Task: estimate the r²SCAN+rVV10 result for the Pt(111)/Pca2_1-Hf0.5Zr0.5O2(111)/Pt(111) junction in short circuit (6 cation planes thick, ordered alloy, fcc Pt strained to fit the film, abrupt single-domain model, polarization counted from cubic fluorite, with 1/2 H added for each outermost cation at its top interface, polarized away from the top interface, at the interface that the polarization points toward) (remark: not checked against measurements).
Answer: area-normalised count of contacts from film zirconium to electrode platinum 15.5 per nm², minimum d(Zr–Pt) across the interface (film Zr, electrode Pt) 2.86 Å and average contact length d_avg from zirconium in the film to platinum in the electrode 3.31 Å